DFT results

Compound  System  Method  Remark  Minimum segregation energy over all sites, relative to the most stable bulk Rh site (negative if bound) [eV]
S-decorated Σ7(321)/[-111] STGB in fcc-Rh  boundary loaded with 1.23 solute atoms per nm²  r²SCAN  this method missed its lab check  -1.55